NiAs-type titanium monosulphide, [11-20] axis strained uniaxially by +1.5% by DFT-PBEsol -> calculated band-gap energy 0.0 eV
CdSeMoO6, freestanding sheet by DFT (r2SCAN) -> ionization potential 8.9 eV
ordered Ga0.8Al0.2N in I-4m2, +1.5% biaxial strain parallel to (100) by SevenNet-l3i5 (machine-learned potential) -> strain energy Es 5.982 meV/atom, half-trace of the in-plane stress tensor (compression negative) 5.489 GPa
SnGe3Si8 in P3m1 by DFT-PBEsol -> lattice parameter along the a axis 3.930 angstrom, cell length c 19.54 angstrom, ρ_calc 3.567 g/cm3, average nearest-neighbor distance 2.394 angstrom, shortest Si–X distance (X in the first shell) 2.351 angstrom, d_max from Si to its first coordination shell 2.590 angstrom
W2Mo2S5Te3 in Cm, +1.5% biaxial strain parallel to (010) by PET-OMat-S+D3(BJ) (machine-learned potential) -> strain energy Es 3.340 meV/atom, half-trace of the in-plane stress tensor (compression negative) 1.593 GPa
IrCo3Si4 in R3 by MACE-MPA-0 (machine-learned potential) -> C44 116.5 GPa, ν (Hill average) 0.301, longitudinal sound speed in the polycrystalline material 6.821 km/s, transverse sound velocity vt of the polycrystalline aggregate 3.639 km/s, elastic-constant Debye temperature TD 536.7 K
Ni4AgCuSn2 in R-3m, [0001] axis strained uniaxially by +0.75% by PET-OMat-S (machine-learned potential) -> strain energy Es 0.424 meV/atom, uniaxial tensile stress (negative in compression) 1.277 GPa
TiHfS2Se2, freestanding sheet by DFT-PBEsol -> ionization potential 6.3 eV
Li4In2GaAs in R-3m by MACE-MPA-0 (machine-learned potential) -> ΔHf -0.3 eV/atom
Lu2O2Se in P-3m1 by DFT-PBEsol -> calculated lowest direct bandgap 2.057 eV
TeSe2 in P43212, -1% biaxial strain in the (110) plane by DFT-PBE -> lattice parameter along the a axis 6.469 angstrom, cell length c 9.083 angstrom, ρ_calc 4.990 g/cm3, average nearest-neighbor distance 2.619 angstrom, shortest Te–X distance (X in the first shell) 2.618 angstrom, d_max from Te to its first coordination shell 2.812 angstrom
SrCaTi2O6 in I-42m, +1.5% shear strain between [100] and [001] by MACE-MPA-0 (machine-learned potential) (remark: without LO-TO splitting) -> top zone-centre optical mode 808 cm⁻¹